diamond cubic Si (space group Fd-3m), pair made of bismuth on a lattice site and a nitrogen interstitial defect, lowest-energy structure taken separately for each charge by HSE06 hybrid DFT -> ε(+1/0) − E_VBM at ΔV/V = -1.5% (hydrostatic) 0.366 eV, ε(+1/0) − E_VBM at ΔV/V = +1.5% (hydrostatic) 0.349 eV, (+1/0) transition level above the valence band maximum under -2% biaxial (001) in-plane strain, for the lowest-energy orientation 0.490 eV, (+1/0) transition level above the valence band maximum under +2% biaxial (001) in-plane strain, for the lowest-energy orientation 0.256 eV, (+1/0) charge transition level above the VBM at -1% strain under uniaxial stress along [110], most favorable defect orientation 0.348 eV, (+1/0) charge transition level above the VBM at +1% strain under uniaxial stress along [110], most favorable defect orientation 0.309 eV
zincblende GaAs (space group F-43m), substitutional antimony impurity at the gallium site, lowest-energy structure taken separately for each charge by HSE06 hybrid DFT -> ε(+1/0) − E_VBM at ΔV/V = -1.5% (hydrostatic) 1.115 eV, ε(+1/0) − E_VBM at ΔV/V = +1.5% (hydrostatic) 1.072 eV, ε(+1/0) − E_VBM at -2% biaxial (001) strain 1.033 eV, ε(+1/0) − E_VBM at +2% biaxial (001) strain 0.912 eV, CTL (+1/0) referenced to the valence band edge at -1% strain, uniaxial loading along [110] 1.036 eV, CTL (+1/0) referenced to the valence band edge at +1% strain, uniaxial loading along [110] 1.042 eV
ordered Hf0.5Zr0.5O2 (space group Pc), pair made of a substitutional scandium impurity at the hafnium site and a hydrogen interstitial defect, alloy with ordered site occupancies, energetically preferred defect structure taken separately for each charge by HSE06 hybrid DFT (remark: not checked against measurements) -> ε(0/-2) − E_VBM at ΔV/V = -1.5% (hydrostatic) 4.256 eV, ε(0/-2) − E_VBM at ΔV/V = +1.5% (hydrostatic) 4.208 eV, ε(0/-2) − E_VBM at -2% biaxial (001) strain 4.215 eV, ε(0/-2) − E_VBM at +2% biaxial (001) strain 4.226 eV, CTL (0/-2) referenced to the valence band edge at -1% strain, uniaxial loading along [100] 4.194 eV, CTL (0/-2) referenced to the valence band edge at +1% strain, uniaxial loading along [100] 4.259 eV
zincblende InP, pair made of a substitutional silicon impurity at the indium site and a hydrogen interstitial defect, lowest-energy structure taken separately for each charge by HSE06 hybrid DFT (remark: the pair may not be bound) -> ε(+2/0) − E_VBM at ΔV/V = -1.5% (hydrostatic) 0.712 eV, ε(+2/0) − E_VBM at ΔV/V = +1.5% (hydrostatic) 0.802 eV, (+2/0) transition level above the valence band maximum under -2% biaxial (001) in-plane strain, for the lowest-energy orientation 0.649 eV, (+2/0) transition level above the valence band maximum under +2% biaxial (001) in-plane strain, for the lowest-energy orientation 0.717 eV, (+2/0) charge transition level above the VBM at -1% strain under uniaxial stress along [110], most favorable defect orientation 0.698 eV, (+2/0) charge transition level above the VBM at +1% strain under uniaxial stress along [110], most favorable defect orientation 0.758 eV
CuAu-I ordered In0.5Ga0.5As, substitutional silver impurity at the gallium site, alloy with ordered site occupancies, energetically preferred defect structure taken separately for each charge by HSE06 hybrid DFT (remark: the spin is unsure; not checked against measurements) -> ε(0/-1) − E_VBM at ΔV/V = -1.5% (hydrostatic) 0.145 eV, ε(0/-1) − E_VBM at ΔV/V = +1.5% (hydrostatic) 0.134 eV, ε(0/-1) − E_VBM at -2% biaxial (001) strain 0.089 eV, ε(0/-1) − E_VBM at +2% biaxial (001) strain 0.232 eV, (0/-1) charge transition level relative to the valence band maximum, +1% strain from uniaxial stress along [100] (tetragonal cell) 0.137 eV